Computed values

Formula	Space group	Case	Functional	Seebeck coefficient at 600 K (doping 1e+18 per cm³) [μV/K]	Seebeck coefficient at 600 K (doping 1e+19 per cm³) [μV/K]	Seebeck coefficient at 600 K (doping 1e+20 per cm³) [μV/K]
SrHBr	P4/nmm	electrons	r²SCAN + SOC	-508	-312	-136